Calculated properties

Within rev-vdW-DF2, BaPdBr6 (P312) is found to have a net moment of 0.00 μB per atom.
Within r2SCAN+rVV10, In2SnI4 (Cmmm) is found to have a net moment of 0.00 μB per atom.